First-principles data

compound	case	functional	remark	log10 of the uptake rate ratio, TiN(100) versus SiO₂, 150 °C	log10 of the uptake rate ratio, TiN(100) versus SiO₂, 250 °C	log10 of the uptake rate ratio, TiN(100) versus SiO₂, 350 °C
bare TiN(100) vs. a-SiO₂, σ(OH) = 4.1 nm⁻²	initial uptake of bis(tert-butylimido)bis(dimethylamido)molybdenum after the inhibitor bis(dimethylamino)dimethylsilane (100 Pa; a layer with a one-molecule gap in each cell wherever it stays), precursor at 10 Pa	transition-state theory on r2SCAN+rVV10 (no better than guessing on published processes)	this method missed its lab check on sticking probabilities; first steps on ideal surfaces, not a film's selectivity; one patch of a glass that a learned potential made; the slab has a lower form; this approach missed its lab check on selectivity; uptake on SiO2 is rough; uptake on TiN(100) may be too high	6.8	7.8	8.5